DFT results

| crystal | symmetry | theory | formation energy from the elements [eV atom⁻¹] |
|---|---|---|---|
| monoclinic C$_{10}$H$_{7}$FN$_{2}$O$_{2}$ | #4 | r²SCAN+rVV10 | -0.31 |
| monoclinic Ti$_{6}$WGa$_{5}$ | #12 | r²SCAN | -0.44 |